Calculated properties

Q: What does GGA-PBE give for a (001) slab of orthorhombic PtHfSi [#62] (15.1 Å film)?
A: The work function is 4.14 eV.

Q: What does r²SCAN give for a (010) slab of orthorhombic Ta3B4 [#71] (8.2 Å film)?
A: The work function is 4.65 eV.